Q: What does r²SCAN give for ZrPd2Au (space group Pmmn, #59)?
A: The density of states at the Fermi energy is 0.39 per eV per atom.

Q: What does r²SCAN give for Ti5Ru6In (space group Immm)?
A: The density of states at the Fermi energy is 0.26 per eV per atom.

Task: estimate the r²SCAN result for Nb2MoIr (space group P4/mmm, #123).
Answer: density of states at the Fermi energy 0.67 per eV per atom

Q: What does r²SCAN give for PdGa6Al (space group C2/m)?
A: The density of states at the Fermi energy is 0.31 per eV per atom.